r2SCAN-D4//PBE0-D3(BJ) gives the gas-phase reaction Be(NEtMe)2 → Be(NHMe)(NEtMe) + C2H4 (remark: not checked against measurements) a ΔH^‡(298 K), single step of 284.8 kJ mol⁻¹.
r2SCAN with HSE06 band edges predicts that the point defect Cr_In in monoclinic ordered In0.125Al0.875N (Cm, No. 8) (an ordered alloy, with chemical potentials relative to the elements of -1.55 eV for Cr and 0 eV for In) (remark: an unsure finite-size correction; not checked against measurements) has a formation energy at the VBM for charge state +3 of -2.56 eV.
LAK on r2SCAN geometries predicts that an O atom (bonded to 2 Ga; 3.70 Å from the defect) at an O vacancy (charge +2; the missing O was bonded to 1 Ga and 2 Zn; nearest metals Ga at 2.3 Å, Zn at 2.9 Å, Ga at 2.9 Å, Zn at 2.9 Å and Ga at 3.3 Å) in amorphous Ga-Zn oxide (Ga:Zn = 5:1) (remark: such values missed their lab check; a learned potential made the glass) has a NQCC C_Q for ¹⁷O of 4.89 MHz.
B2GP-PLYP-D3(BJ)//ωB97X-D3(BJ) predicts that the gas-phase dissociative electron attachment e⁻ + Zn(OtBu) → Zn + OtBu⁻ (remark: not checked against measurements) has a thermochemical threshold E_th(0 K) of -0.46 eV.
r2SCAN gives the (H_i–Va_Ga) defect complex in zinc-blende GaP (charge 0, C3v symmetry, local vibrational mode: the 2nd highest of 2, a bend or wag of H across its bond to P, 2-fold degenerate) (remark: a nearby empty level may soften the modes too much; less sure, as it changed much in a smaller cell) a H→D isotope shift of the defect's harmonic vibrational frequency of -159.0 cm⁻¹ and a ν(H)/ν(D) (harmonic, H → D at the defect) of 1.341.
r2SCAN+rVV10 predicts that the reaction H* + H* → H2(g) (recombinative desorption) at neighbouring atoms of two dimers in one row (Si-H and Si-H) on H-passivated Si0.75Ge0.25(001) with a 2×1 reconstruction (2.41 nm² cell) (remark: one random arrangement of the alloy) has a d(H–H) at the TS (bond formed) of 0.80 angstrom, a R(Si-H) in the transition-state geometry, shorter of the two bonds broken of 2.29 angstrom, a R(Si-H) in the transition-state geometry, longer of the two bonds broken of 2.29 angstrom and a lower bound on the TS imaginary frequency of 325 cm⁻¹.
ωB97M-V//r2SCAN+rVV10 predicts that tetrakis(ethylmethylamido)hafnium adsorbed on a full inhibitor layer of butylphosphonic acid (bound by BuPO3H2 + OH* → PC4H10O3* + H2O; 3.3 per nm²), less one molecule per cell, on non-crystalline HfO2 with 6.7 surface OH groups per square nanometer (1.19 nm² cell) (remark: not checked against measurements; one patch of a glass that a learned potential made) has an adsorption energy for molecular (undissociated) adsorption, negative if favourable of -1.43 eV.
HSE06 on r2SCAN geometries predicts that an O atom (bonded to 2 In and 2 Zn; 3.79 Å from the defect) at interstitial H (charge +1; as a hydroxyl; nearest metals Zn at 2.2 Å, Zn at 2.3 Å, In at 2.7 Å, In at 2.8 Å and Zn at 2.9 Å) in amorphous indium zinc oxide with an atomic In:Zn ratio of 1:3 (remark: such values missed their lab check; a learned potential made the glass) has a NQCC C_Q for ¹⁷O of 3.44 MHz.